Computed values

Calculations on a surface Ru atom (bonded to 9 Ru, and to As of the adsorbate; 1.2 Å below the adsorbate-free surface's top heavy atom) beside intact adsorbed AsH3 on 0.25 ML O(hcp)/Ru(0001)-(2×2) (coverage = 0.99/nm2) with r2SCAN+rVV10 (remark: at best metastable, as a reacted form is lower) yield a smallest bonded Ru–Ru distance of 2.59 Å, an upper end of the Ru–Ru bond-length range of 2.71 Å and a ruthenium–arsenic bond distance to the adsorbate of 2.44 Å.